Calculated properties

Crystal, Symmetry, Theory, Result
Li4ScSbO6, C2, r2SCAN, m_e* (DOS) 0.73 m0; effective density of states at the conduction band edge at 300 K 1.6e+19 cm⁻³; ΔE to next CB 1.67 eV; effective mass (holes) 2.9 m0; valence-band density-of-states effective mass 5.5 m0; effective density of states in the valence band at 300 K 3.3e+20 cm⁻³
orthorhombic Sc2IrPtAl4, Amm2, r2SCAN, ΔH_f -0.98 eV/atom
Zr2Co2Ir2ZnIn, P-4m2, r2SCAN, absolute value of eQV_zz/h at the zinc nucleus 1.22 MHz; highest Zn NQR frequency 0.367 MHz; V_zz(In) 0.08 ×10²¹ V/m²; EFG asymmetry parameter η at the In site 0.00; absolute value of eQV_zz/h at the indium nucleus 1.54 MHz; highest In NQR frequency 0.256 MHz
tetragonal ZrGa2Al, P4/mmm, r2SCAN, absolute value of eQV_zz/h at the aluminum nucleus 8.40 MHz; highest Al NQR frequency 2.52 MHz
monoclinic Hg2TeBr3, P21/c, r2SCAN+rVV10 shifted to the HSE06 gap, computed blueshift of the absorption onset from the bandgap 0.16 eV; threshold energy for direct absorption of 10 per micrometer 3.08 eV; absorption coefficient at 589 nm from direct transitions 0.00 per μm; photovoltaic efficiency limit of a 0.5 μm film from direct optical transitions 6.6 %
cubic Fe15Pd, Pm-3m, r2SCAN, saturation magnetization 2.48 T; spin polarisation at the Fermi level -65 %
half-Heusler ScPtBi, -, r2SCAN, CIE 1976 lightness 76; CIELAB a* 2; b* -3; colour coordinate C* (CIELAB) 3
orthorhombic ScTiGe4, Amm2, r2SCAN, number of 4p electrons per germanium atom in filled states 2.8; occupied Ge 4p band center relative to the Fermi level -3.54 eV
triclinic CeS2Cl5, P1, r2SCAN+rVV10, E_hull 70 meV/atom; cohesive energy per atom 3.58 eV/atom; density ρ 2.83 g/cm3
TlTiHF6, P1, r2SCAN, valence-band separation E_v1 − E_v2 1.50 eV
monoclinic KNa2PO2S2, C2, r2SCAN with spin–orbit coupling, valence-band spin splitting 0.00 meV; spin splitting of the conduction band 0.00 meV
NiMn2SnO6, P1, HSE06, max. abs. magnetic moment per Mn atom (within atomic spheres) 3.39 μ_B; max. abs. magnetic moment per Ni atom (within atomic spheres) 1.70 μ_B